[HISS] interstitial O near the interfaces of HfO₂ over SiO₂ on Si(110), 3.5 Å into the amorphous HfO2 from interface 3, the second interface of SiO2 with HfO2, bonded to 1 Hf + 1 Si at charge 0, bonded to 2 Hf + 1 Si at charge -2 (remark: one site in one model; shallow levels aren't counted; the defect moves or rebonds away from this site; its depth differs with its charge): thermodynamically stable charge state with the Fermi level at the Si valence band maximum = 0.00 e, stable charge q with the Fermi energy at the bottom of the Si conduction band = -2 e